We ran r2SCAN+U on Fe1 Li3 Ni4 O8 (P-1, no. 2) (remark: the magnetic order is undecided) and found that its net spin moment is 0.31 μ_B/atom.
We ran HSE on titanium dioxide-II and found that its net spin moment is 0.00 μ_B/atom.
We ran r2SCAN+rVV10 on spinel Cu₂GeO₄ and found that its net spin moment is 0.00 μ_B/atom.
When Li4 Pb1 Pd2 Si1 (P-4m2, no. 115) is calculated with r²SCAN, the net spin moment is 0.00 μ_B/atom.
We ran r2SCAN+rVV10 on Cl3 Eu1 K1 (R-3, no. 148) (remark: the magnetic order is undecided) and found that its net spin moment is 1.40 μ_B/atom.
When cubic potassium hexachlorotellurate (Fm-3m, no. 225) is calculated with r2SCAN+rVV10, the net spin moment is 0.00 μ_B/atom.
When Ce1 Cu1 N1 Te1 (P4/nmm, no. 129) is calculated with r²SCAN, the net spin moment is 0.00 μ_B/atom.
When Co1 O5 Pb2 V1 (Pnma, no. 62) is calculated with r2SCAN+U, the net spin moment is 0.00 μ_B/atom.
When Ag1 Cs2 H3 (C2/m, no. 12) is calculated with r²SCAN, the net spin moment is 0.00 μ_B/atom.
We ran r²SCAN on laihunite (Fe₃Si₂O₈) and found that its net spin moment is 0.00 μ_B/atom.
When Mn1 N1 Ni3 (Pm-3m, no. 221) is calculated with GGA-PBE, the net spin moment is 1.05 μ_B/atom.
When Rb1 Se1 Tl1 (C2/m, no. 12) is calculated with r2SCAN+rVV10, the net spin moment is 0.00 μ_B/atom.
When Eu1 Ir1 Ni1 (Cmcm, no. 63) is calculated with r²SCAN, the net spin moment is 2.10 μ_B/atom.
We ran r²SCAN on Br3 Hg1 K1 (P2₁3, no. 198) and found that its net spin moment is 0.00 μ_B/atom.
When Bi1 In1 Se3 (R3m, no. 160) is calculated with r2SCAN+rVV10, the net spin moment is 0.00 μ_B/atom.
We ran r2SCANh on NaInO₂ (sodium indate) (R-3m, no. 166) and found that its net spin moment is 0.00 μ_B/atom.
We ran r²SCAN on As1 F1 K2 Mn1 (P4/nmm, no. 129) and found that its net spin moment is 0.00 μ_B/atom.
We ran r2SCAN+rVV10 on Eu4Cl7F (Pmn21) and found that its net spin moment is 2.33 μ_B/atom.
We ran GGA-PBE on Na5 O3 Rb1 (P3m1, no. 156) and found that its net spin moment is 0.00 μ_B/atom.
When B1 Li5 O4 (Pmmn, no. 59) is calculated with r2SCAN+rVV10, the net spin moment is 0.00 μ_B/atom.
When Be2 C1 N2 Ti2 (R-3m, no. 166) is calculated with r²SCAN, the net spin moment is 0.00 μ_B/atom.
When N4 Ta3 Zr5 (P4mm, no. 99) is calculated with r²SCAN, the net spin moment is 0.00 μ_B/atom.
When K2 Sn4 Sr1 (Cmcm, no. 63) is calculated with r²SCAN, the net spin moment is 0.00 μ_B/atom.
We ran GGA-PBE on GdPaO4 (R-3m) and found that its net spin moment is 0.00 μ_B/atom.